| Crystal | Case | Functional | Remark | Result |
|---|---|---|---|---|
| wurtzite Al0.67Sc0.33N(0001) film sandwiched between Al-terminated RhAl(001) electrodes under short-circuit conditions | 8 cation planes thick, ordered alloy with zigzag chains of the rarer cation, CsCl-type RhAl strained to fit the film, abrupt single-domain model, planes counted from the interface that the polarization points away from | r²SCAN+rVV10 | not checked against measurements; the electrode is strained by up to 5.3% | avg. cation Bader charge, cation plane no. 7 2.22 e; avg. cation Bader charge, cation plane no. 8 2.01 e |
| gas-phase reaction ZnCl2 + HI → ZnClI + HCl | - | PBE0-D3(BJ)//ωB97X-D3(BJ) | - | H(products) − H(reactants) at 298 K -26.1 kJ/mol |
| layered hexagonal phase of Al0.75Sc0.25N containing zinc at 2.08% and silicon at 2.08% of the cation sites, constrained to stay flat | zero pressure, one Al34Sc12SiZnN48 SQS | PBEsol | not checked against measurements | unit-cell dimension a 3.400 angstrom; c-axis lattice parameter 4.243 angstrom |
| (10-10) 180° domain wall in wurtzite Al0.574Mg0.213Zr0.213N | IDB* (zigzag) domain wall, one random supercell of 216 sites, no configurational averaging | r²SCAN on r²SCAN+rVV10 geometries | not checked against measurements | EDW 172 mJ/m² |
| aqueous [Y(C6H4O2)(H2O)7]⁺ | capped square antiprismatic, singlet, ligand bound by 2 phenolic O; ligand, in any protonation state: catecholate | B3LYP-D4/C-PCM with no outer waters | - | distance from the most positive H to its bonded O atom 0.970 angstrom; zero-point energy 670.0 kJ/mol; coordination number of Y 9 |
| non-crystalline InGaZnO4 | O atom (bonded to 3 In and 1 Zn at 1.98 to 2.19 Å), melt-quench model no. 7, without defects | LAK on r²SCAN geometries | such values missed their lab check; a learned potential made the glass | ¹⁷O quadrupole coupling constant (C_Q) -2.84 MHz |
| amorphous multicomponent oxide with In, Ga and Zn cations in a mole ratio of 1:1:2 | O atom (neighbours Zn at 1.99 Å (which has 4 O), In at 2.07 Å (4 O), In at 2.17 Å (6 O); 2.83 Å from the defect) at an O vacancy (charge +1; the missing O was bonded to 2 In and 1 Ga; nearest metals In at 2.1 Å, Ga at 2.5 Å, In at 2.6 Å, Zn at 3.1 Å and In at 4.0 Å) | r²SCAN | a learned potential made the glass; this form is never the stable one in HSE06 | site-projected s spin magnetisation (PAW sphere) 0.005 electrons; atomic p spin population (PAW sphere) 0.054 electrons |
| clean (0001) surface of ruthenium | MoO2Cl2 adsorbed on a full inhibitor layer of butanethiol (bound by BuSH → C4H9S* + ½ H2; 5.7 per nm²), less one molecule per cell,, lateral cell area: 1.57 nm² | r²SCAN+rVV10 | not checked against measurements; it binds more strongly between the inhibitors; the adsorbed precursor is ionized, so this holds only at about one per cell | E_ads of the molecule (negative = bound) -0.99 eV |